Simulation summary

| crystal | system | functional | remark | preferred charge state with E_F at the top of the valence band of orthorhombic Hf0.5Zr0.5O2 [e] | thermodynamically stable charge state at E_F = E_CBM of orthorhombic Hf0.5Zr0.5O2 [e] |
|---|---|---|---|---|---|
| an O vacancy near the interface of orthorhombic Hf0.5Zr0.5O2(100) on amorphous SiO2 | 4.6 Å into the amorphous SiO2 from interface 2, at a site bonded to 2 Si | r2SCAN | one site in one model; shallow levels aren't counted | 2 | 0.00 |